Calculations on N transport along the symmetric Σ13 (431)[-111] tilt grain boundary in bcc Mo with DFT-r2SCAN (remark: this method missed its lab check) yield a sum of migration energy along [-111] and any defect formation energy of 0.90 eV, a sum of migration energy along [2-57] and any defect formation energy of 1.25 eV, a minimum activation energy over directions, referenced to bulk diffusion of 0.11 eV and an activation enthalpy of s·δ·Dgb relative to volume diffusion, lowest-energy direction of -1.55 eV.
Calculations on volume diffusion of Y in fcc Ir with RPBE (remark: the same calculation in r2SCAN missed its lab check) yield an activation energy for diffusion (including any defect formation energy) of 3.46 eV.
With DFT-r2SCAN, we obtain for Si diffusion along the Σ11 [1-10] symmetric tilt boundary with a (113) boundary plane in fcc Cu (remark: this method missed its lab check) a sum of migration energy along [1-10] and any defect formation energy of 1.31 eV, a sum of migration energy along [33-2] and any defect formation energy of 1.71 eV, a minimum activation energy over directions, referenced to bulk diffusion of -0.50 eV and an activation enthalpy of s·δ·Dgb relative to volume diffusion, lowest-energy direction of -0.58 eV.
Calculations on Ti diffusion along the Σ7 (21-30)[0001] symmetric tilt grain boundary in hcp Ru with RPBE (remark: the same calculation in r2SCAN missed its lab check) yield a sum of migration energy along [4-510] and any defect formation energy of 3.66 eV.